Calculations on Ti2InZn intermetallic (P4/mmm, tetragonal) with DFT (PBEsol) yield a lowest optical phonon at the zone centre (negative if imaginary) of 105.3 cm⁻¹, a resistivity from phonons at 300 K (in the basal plane) of 25.45 μΩ cm, a resistivity from phonons at 300 K (along c) of 70.74 μΩ cm, an electron-phonon coupling constant λ of 0.311 and an electrons' mean free path at 300 K of 4.041 nm.